First-principles data

Crystal, Symmetry, Theory, Result
Ba3Ru2O7, I4/mmm, DFT (r2SCAN), spectral width of the transparent region above the lowest plasmon frequency 0.84 eV; bandwidth of hyperbolic dispersion 0.42 eV; CIELAB chroma C*ab 13; CIE L* 47; colour coordinate a* -4; CIE b* -13
MoNbS4, Pm, DFT (r2SCAN), spectral width of the transparent region above the lowest plasmon frequency 0.00 eV; bandwidth of hyperbolic dispersion 0.03 eV; CIELAB chroma C*ab 5; CIE L* 67; colour coordinate a* -2; CIE b* -4
Li2SrZn2Si2, R-3m, DFT (r2SCAN), spectral width of the transparent region above the lowest plasmon frequency 0.00 eV; bandwidth of hyperbolic dispersion 0.07 eV; CIELAB chroma C*ab 2; CIE L* 68; colour coordinate a* 1; CIE b* -1
Li2Cs2As, I4/mmm, DFT (r2SCAN), spectral width of the transparent region above the lowest plasmon frequency 0.39 eV; bandwidth of hyperbolic dispersion 0.54 eV; CIELAB chroma C*ab 14; CIE L* 42; colour coordinate a* 10; CIE b* -9
Zr2YN3, I4/mmm, DFT (r2SCAN), spectral width of the transparent region above the lowest plasmon frequency 0.17 eV; bandwidth of hyperbolic dispersion 0.00 eV; CIELAB chroma C*ab 79; CIE L* 88; colour coordinate a* -7; CIE b* 79
Ti3Li2O6, Fddd, DFT (r2SCAN), spectral width of the transparent region above the lowest plasmon frequency 0.77 eV; bandwidth of hyperbolic dispersion 0.32 eV; CIELAB chroma C*ab 21; CIE L* 27; colour coordinate a* -9; CIE b* -20
AgBaO2, P4/mmm, DFT (r2SCAN), spectral width of the transparent region above the lowest plasmon frequency 0.00 eV; bandwidth of hyperbolic dispersion 1.77 eV; CIELAB chroma C*ab 33; CIE L* 57; colour coordinate a* 19; CIE b* 28
Y6TaO12, R-3, DFT (r2SCAN), spectral width of the transparent region above the lowest plasmon frequency 0.00 eV; bandwidth of hyperbolic dispersion 0.00 eV; CIELAB chroma C*ab 4; CIE L* 34.5; colour coordinate a* -1; CIE b* -4
AlSc3O, Pm-3m, DFT (r2SCAN), spectral width of the transparent region above the lowest plasmon frequency 0.00 eV; bandwidth of hyperbolic dispersion 0.00 eV; CIELAB chroma C*ab 4; CIE L* 81; colour coordinate a* -3; CIE b* 3
Ni2MgSb, Fm-3m, DFT (r2SCAN), spectral width of the transparent region above the lowest plasmon frequency 0.00 eV; bandwidth of hyperbolic dispersion 0.00 eV; CIELAB chroma C*ab 14; CIE L* 82; colour coordinate a* -8; CIE b* 12
Bi2La2O7, Fd-3m, DFT (r2SCAN), spectral width of the transparent region above the lowest plasmon frequency 1.41 eV; bandwidth of hyperbolic dispersion 0.00 eV; CIELAB chroma C*ab 12; CIE L* 51; colour coordinate a* -12; CIE b* 3
WTaSe4, P-6m2, DFT (r2SCAN), spectral width of the transparent region above the lowest plasmon frequency 0.12 eV; bandwidth of hyperbolic dispersion 0.27 eV; CIELAB chroma C*ab 10; CIE L* 65; colour coordinate a* 1; CIE b* -10
Bi12SbO20, I23, DFT (r2SCAN), spectral width of the transparent region above the lowest plasmon frequency 0.19 eV; bandwidth of hyperbolic dispersion 0.00 eV; CIELAB chroma C*ab 6; CIE L* 47; colour coordinate a* -1; CIE b* -6
ordered Hf0.75Ti0.25N, R-3m, DFT (r2SCAN), spectral width of the transparent region above the lowest plasmon frequency 0.00 eV; bandwidth of hyperbolic dispersion 0.00 eV; CIELAB chroma C*ab 12; CIE L* 95; colour coordinate a* -1; CIE b* 12
MgZr4N5, I4/m, DFT (r2SCAN), spectral width of the transparent region above the lowest plasmon frequency 0.66 eV; bandwidth of hyperbolic dispersion 0.00 eV; CIELAB chroma C*ab 50; CIE L* 86; colour coordinate a* -8; CIE b* 50
Y5GeTe5, C2/m, DFT (r2SCAN), spectral width of the transparent region above the lowest plasmon frequency 0.36 eV; bandwidth of hyperbolic dispersion 0.00 eV; CIELAB chroma C*ab 6; CIE L* 61; colour coordinate a* 0.00; CIE b* -6
Bi12ScO20, I23, DFT (r2SCAN), spectral width of the transparent region above the lowest plasmon frequency 0.06 eV; bandwidth of hyperbolic dispersion 0.00 eV; CIELAB chroma C*ab 4; CIE L* 50; colour coordinate a* -1; CIE b* -4
Bi3CaO6, R-3, DFT (r2SCAN), spectral width of the transparent region above the lowest plasmon frequency 0.13 eV; bandwidth of hyperbolic dispersion 1.14 eV; CIELAB chroma C*ab 2; CIE L* 47; colour coordinate a* -1; CIE b* 2
Y3S4, C2/m, r2SCAN+rVV10, spectral width of the transparent region above the lowest plasmon frequency 1.59 eV; bandwidth of hyperbolic dispersion 0.01 eV; CIELAB chroma C*ab 12; CIE L* 39; colour coordinate a* -2; CIE b* -12
Sc3NCl3, R-3, DFT (r2SCAN), spectral width of the transparent region above the lowest plasmon frequency 0.00 eV; bandwidth of hyperbolic dispersion 0.04 eV; CIELAB chroma C*ab 8; CIE L* 54; colour coordinate a* 6; CIE b* -4.5
NdCaB12, Fm-3m, DFT (r2SCAN), spectral width of the transparent region above the lowest plasmon frequency 0.61 eV; bandwidth of hyperbolic dispersion 0.00 eV; CIELAB chroma C*ab 15; CIE L* 51; colour coordinate a* -7; CIE b* -13
lithiated spinel TiLiO2, -, DFT (r2SCAN), spectral width of the transparent region above the lowest plasmon frequency 2.20 eV; CIELAB chroma C*ab 67; CIE L* 48; colour coordinate a* 53; CIE b* 42; lowest plasma energy ħω_p over all polarisations 1.19 eV
La5SiTe4, I4/m, DFT (r2SCAN), spectral width of the transparent region above the lowest plasmon frequency 0.00 eV; bandwidth of hyperbolic dispersion 0.00 eV; CIELAB chroma C*ab 2; CIE L* 57; colour coordinate a* 1; CIE b* -2
Pd6ThPr, P4/mmm, DFT (r2SCAN), spectral width of the transparent region above the lowest plasmon frequency 0.46 eV; bandwidth of hyperbolic dispersion 0.00 eV; CIELAB chroma C*ab 1; CIE L* 77; colour coordinate a* 0.00; CIE b* -1
Hf2ScN3, C2/m, r2SCAN+rVV10, spectral width of the transparent region above the lowest plasmon frequency 0.18 eV; bandwidth of hyperbolic dispersion 0.00 eV; CIELAB chroma C*ab 32; CIE L* 96; colour coordinate a* -11; CIE b* 30
LaCa3Te4, Pm-3m, DFT (r2SCAN), spectral width of the transparent region above the lowest plasmon frequency 0.11 eV; bandwidth of hyperbolic dispersion 0.00 eV; CIELAB chroma C*ab 11; CIE L* 47; colour coordinate a* -5; CIE b* -10
Nb25Ca4O40, P2/m, DFT (r2SCAN), spectral width of the transparent region above the lowest plasmon frequency 0.00 eV; bandwidth of hyperbolic dispersion 0.00 eV; CIELAB chroma C*ab 4; CIE L* 68; colour coordinate a* -2; CIE b* 4
Bi12YO20, I23, DFT (r2SCAN), spectral width of the transparent region above the lowest plasmon frequency 0.08 eV; bandwidth of hyperbolic dispersion 0.00 eV; CIELAB chroma C*ab 5; CIE L* 50; colour coordinate a* -1; CIE b* -5
rock-salt dysprosium monoselenide, -, DFT (r2SCAN), spectral width of the transparent region above the lowest plasmon frequency 0.00 eV; bandwidth of hyperbolic dispersion 0.00 eV; CIELAB chroma C*ab 46; CIE L* 83.8; colour coordinate a* 1; CIE b* 46
Cd4NaO5, Immm, r2SCAN+rVV10, spectral width of the transparent region above the lowest plasmon frequency 1.05 eV; bandwidth of hyperbolic dispersion 0.00 eV; CIELAB chroma C*ab 16; CIE L* 33; colour coordinate a* -4; CIE b* -15
La4HfN5, C2/m, DFT (r2SCAN), spectral width of the transparent region above the lowest plasmon frequency 0.37 eV; bandwidth of hyperbolic dispersion 0.00 eV; CIELAB chroma C*ab 3; CIE L* 54; colour coordinate a* -1; CIE b* -3
InNi2O4, Fd-3m, DFT (r2SCAN), spectral width of the transparent region above the lowest plasmon frequency 0.22 eV; bandwidth of hyperbolic dispersion 0.00 eV; CIELAB chroma C*ab 15; CIE L* 44; colour coordinate a* 5; CIE b* -14